DFT results

## ordered Ga₀.₂Al₀.₈P (11-20) surface [R3m], film 3.9 angstroms in thickness
PBEsol+D3 results
IP: 5.78 eV

## KAlTe2 [I4/mcm], (101) surface, 5.3 Å film
PBEsol results
IP: 4.55 eV

## Ga3P2As [Cm], (010) surface, 17.5 Å film
PBEsol results
IP: 5.12 eV

## La₂MgO₆Ti (010) surface [P2₁/c], film 5.6 angstroms in thickness
revPBE results
IP: 4.96 eV

## ordered Zr₀.₅Ti₀.₅PtSi (100) surface [Pmn2₁], film 3.8 angstroms in thickness
r2SCAN results
IP: 4.37 eV

## ordered Na₀.₅Li₀.₅AlS₂ (11-20) surface [P3m1], film 9.6 angstroms in thickness
HSE06@PBE results
IP: 6.54 eV

## MoSSe [P-3m1], 2D sheet, 5L
vdW-DF-cx results
remark: doubtful
IP: 5.30 eV

## moganite (SiO2) [C2/c], (001) surface, 3.4 Å film
HSE06@PBE results
IP: 9.73 eV
measured: SiO2 (amorphous): ionisation energy 9.4 eV